First-principles data

* amorphous In-Ga oxide (In:Ga = 1:2), O atom (bonded to 3 Ga; 2.89 Å from the defect) at an O vacancy (charge +2; the missing O was bonded to 3 Ga; nearest metals Ga at 2.1 Å, Ga at 2.4 Å, Ga at 2.5 Å, In at 3.2 Å and Ga at 3.3 Å): r2SCAN meta-GGA (remark: such values missed their lab check; a learned potential made the glass) nuclear quadrupole coupling constant C_Q of ¹⁷O 6.12 MHz, electric-field-gradient (EFG) asymmetry η 0.17
* amorphous ternary oxide containing indium and zinc in a mole ratio of 5 to 1, O atom (bonded to 4 In; 3.51 Å from the defect) at interstitial H (charge -1; as H on metal; nearest metals In at 1.9 Å, In at 1.9 Å, In at 3.2 Å, In at 3.2 Å and In at 3.5 Å): r2SCAN meta-GGA (remark: such values missed their lab check; a learned potential made the glass; usually not the lowest form at this charge; includes a lasting rearrangement of the glass; the sign means little, as η is near 1) nuclear quadrupole coupling constant C_Q of ¹⁷O 2.48 MHz, electric-field-gradient (EFG) asymmetry η 0.96
* amorphous ternary oxide containing indium and gallium in a mole ratio of 1 to 1, O atom (neighbours Ga at 1.90 Å (which has 4 O), Ga at 1.94 Å (4 O), Ga at 2.03 Å (6 O), In at 2.38 Å (6 O); 3.9 Å from the defect) at an O vacancy (charge +2; the missing O was bonded to 3 Ga; nearest metals Ga at 2.2 Å, Ga at 2.2 Å, Ga at 2.8 Å, Ga at 2.9 Å and Ga at 3.5 Å): r2SCAN meta-GGA (remark: such values missed their lab check; a learned potential made the glass) nuclear quadrupole coupling constant C_Q of ¹⁷O 3.32 MHz, electric-field-gradient (EFG) asymmetry η 0.49
* amorphous ternary oxide containing indium and zinc in a mole ratio of 2 to 1, O atom (bonded to 4 In; 3.04 Å from the defect) at an O vacancy (charge +2; the missing O was bonded to 3 In; nearest metals In at 2.0 Å, In at 2.0 Å, In at 2.2 Å, In at 3.4 Å and In at 3.4 Å): r2SCAN meta-GGA (remark: such values missed their lab check; a learned potential made the glass) nuclear quadrupole coupling constant C_Q of ¹⁷O -2.51 MHz, electric-field-gradient (EFG) asymmetry η 0.25